{"compound": "tetragonal Ca2LaGeN", "space_group": "P4/mbm, tetragonal", "system": "temperature: 300, bands: hse06, doping: 20", "method": "Boltzmann transport at a constant relaxation time (r²SCAN's bands fitted to HSE06's, with spin-orbit coupling)", "p-type PF_max (300 K, τ = 10 fs) [μW/(cm K²)]": 6.3, "maximum p-type power factor along the best axis at room temperature (τ = 10 fs) [μW/(cm K²)]": 10.7, "p-type power factor anisotropy at room temperature (best-axis peak over worst-axis value at the same doping)": 99.8}